We ran r²SCAN+rVV10 on Ta2Au intermetallic in C2/m, No. 12 (in the unit cell of V2Au) and found that its density of states N(E) averaged over approximately EF ± 0.2 eV is 0.686 states/eV per atom.
We ran HSE06 on LaCuAuGa2 intermetallic in I-4m2, No. 119 and found that its density of states N(E) averaged over approximately EF ± 0.2 eV is 0.446 states/eV per atom.
When Fe2Y2CGe2 in C2/m, No. 12 is calculated with BEEF-vdW, the density of states N(E) averaged over approximately EF ± 0.2 eV is 0.562 states/eV per atom.
We ran LDA on Ti3Nb3Pd2 in R32 and found that its density of states N(E) averaged over approximately EF ± 0.2 eV is 0.820 states/eV per atom.